Calculated properties

When gaseous Mg(SH)2 (name: bis(sulfanyl)magnesium) is calculated with ωB97M-V//ωB97X-D3(BJ), the magnesium 3s content of the orbital containing the added electron in the relaxed negative ion is 56 %, the sulfur 3p content of the orbital containing the added electron in the relaxed negative ion is 15 %, the share of the attached electron's orbital in the relaxed anion not accounted for by the isolated atoms' occupied shells is 26 % and the root-mean-square orbital radius r_rms of the excess electron (relaxed anion) is 2.5 angstrom.

We ran ωB97M-V//ωB97X-D3(BJ) on gaseous MgH(OEt) (name: ethoxohydridomagnesium) and found that its magnesium 3s content of the orbital containing the added electron in the relaxed negative ion is 41 %, its hydrogen 1s content of the orbital containing the added electron in the relaxed negative ion is 14 %, its share of the attached electron's orbital in the relaxed anion not accounted for by the isolated atoms' occupied shells is 41 % and its root-mean-square orbital radius r_rms of the excess electron (relaxed anion) is 2.7 angstrom.

When gaseous Mg(allyl) (name: (allyl)magnesium) is calculated with ωB97M-V//ωB97X-D3(BJ), the magnesium 3s content of the orbital containing the added electron in the relaxed negative ion is 88 %, the carbon 2p content of the orbital containing the added electron in the relaxed negative ion is 5 %, the share of the attached electron's orbital in the relaxed anion not accounted for by the isolated atoms' occupied shells is 6 % and the root-mean-square orbital radius r_rms of the excess electron (relaxed anion) is 2.3 angstrom.

We ran ωB97M-V//ωB97X-D3(BJ) on gaseous MgH (name: magnesium monohydride) and found that its magnesium 3s content of the orbital containing the added electron in the relaxed negative ion is 52 %, its hydrogen 1s content of the orbital containing the added electron in the relaxed negative ion is 27 %, its share of the attached electron's orbital in the relaxed anion not accounted for by the isolated atoms' occupied shells is 21 % and its root-mean-square orbital radius r_rms of the excess electron (relaxed anion) is 2.5 angstrom.

We ran ωB97M-V//ωB97X-D3(BJ) on gaseous MgH(tBu) (name: (tert-butyl)hydridomagnesium) and found that its magnesium 3s content of the orbital containing the added electron in the relaxed negative ion is 38 %, its hydrogen 1s content of the orbital containing the added electron in the relaxed negative ion is 12 %, its carbon 2p content of the orbital containing the added electron in the relaxed negative ion is 7 %, its share of the attached electron's orbital in the relaxed anion not accounted for by the isolated atoms' occupied shells is 41 % and its root-mean-square orbital radius r_rms of the excess electron (relaxed anion) is 2.8 angstrom.

We ran ωB97M-V//ωB97X-D3(BJ) on gaseous MgMe(NH2) (name: amido(methyl)magnesium) (remark: the ion is at best metastable) and found that its magnesium 3s content of the orbital containing the added electron in the relaxed negative ion is 44 %, its carbon 2p content of the orbital containing the added electron in the relaxed negative ion is 6 %, its share of the attached electron's orbital in the relaxed anion not accounted for by the isolated atoms' occupied shells is 42 % and its root-mean-square orbital radius r_rms of the excess electron (relaxed anion) is 3.2 angstrom.

When gaseous MgBr2 (name: magnesium dibromide) is calculated with ωB97M-V//ωB97X-D3(BJ), the magnesium 3s content of the orbital containing the added electron in the relaxed negative ion is 62 %, the bromine 4p content of the orbital containing the added electron in the relaxed negative ion is 16 %, the share of the attached electron's orbital in the relaxed anion not accounted for by the isolated atoms' occupied shells is 20 % and the root-mean-square orbital radius r_rms of the excess electron (relaxed anion) is 2.4 angstrom.

We ran ωB97M-V//ωB97X-D3(BJ) on gaseous MgEt(OH) (name: ethyl(hydroxo)magnesium) and found that its magnesium 3s content of the orbital containing the added electron in the relaxed negative ion is 44 %, its carbon 2p content of the orbital containing the added electron in the relaxed negative ion is 7 %, its share of the attached electron's orbital in the relaxed anion not accounted for by the isolated atoms' occupied shells is 40 % and its root-mean-square orbital radius r_rms of the excess electron (relaxed anion) is 3.1 angstrom.

We ran ωB97M-V//ωB97X-D3(BJ) on gaseous MgF (name: magnesium monofluoride) and found that its magnesium 3s content of the orbital containing the added electron in the relaxed negative ion is 82 %, its share of the attached electron's orbital in the relaxed anion not accounted for by the isolated atoms' occupied shells is 13 % and its root-mean-square orbital radius r_rms of the excess electron (relaxed anion) is 2.3 angstrom.

When gaseous MgF2 (name: magnesium difluoride) is calculated with ωB97M-V//ωB97X-D3(BJ), the magnesium 3s content of the orbital containing the added electron in the relaxed negative ion is 63 %, the fluorine 2p content of the orbital containing the added electron in the relaxed negative ion is 5 %, the share of the attached electron's orbital in the relaxed anion not accounted for by the isolated atoms' occupied shells is 30 % and the root-mean-square orbital radius r_rms of the excess electron (relaxed anion) is 2.5 angstrom.

We ran ωB97M-V//ωB97X-D3(BJ) on gaseous MgCl(NHMe) (name: chloro(methylamido)magnesium) and found that its magnesium 3s content of the orbital containing the added electron in the relaxed negative ion is 58 %, its chlorine 3p content of the orbital containing the added electron in the relaxed negative ion is 5 %, its share of the attached electron's orbital in the relaxed anion not accounted for by the isolated atoms' occupied shells is 29 % and its root-mean-square orbital radius r_rms of the excess electron (relaxed anion) is 2.5 angstrom.